The etch step *Al + *OH + HI(g) → *Al-I + H2O(g) (HI turning OH into H2O) on amorphous Al2O3 with an OH coverage of 7.2 nm⁻² (1.11 nm² supercell) was studied in ωB97M-V//r²SCAN+rVV10 (remark: not checked against measurements; one patch of a glass that a learned potential made; the surface is metastable, as it has a lower form), where its ΔE_ads before reaction (negative if bound) equals -0.41 eV and its ΔE (separated reactants → separated products, best site) equals -0.44 eV.